First-principles data

amorphous Zr17.5Hf12.6Mg4.9O65 by r²SCAN+rVV10 (remark: a learned potential made the glass) => density 6.711 g/cm³, Young's modulus 137.171 GPa, mean coordination of the cations 6.215, mean bond length 2.108 Å, formation energy -3.608 eV/atom
amorphous Si26.4Al5.5Ti2.4O65.8 by r²SCAN+rVV10 (remark: a learned potential made the glass) => density 2.296 g/cm³, Young's modulus 68.154 GPa, mean coordination of the cations 4.039, mean bond length 1.657 Å, formation energy -2.988 eV/atom
amorphous ITO (Sn:In = 68:32) by r²SCAN+rVV10 (remark: a learned potential made the glass) => density 6.71 g/cm³
amorphous silicon-tellurium-selenium (33 at.% Si, 10 at.% Te and 57 at.% Se) by r²SCAN+rVV10 (remark: a learned potential made the glass) => density 3.414 g/cm³, Young's modulus 13.638 GPa, mean coordination 2.667, mean bond length 2.328 Å, formation energy -0.333 eV/atom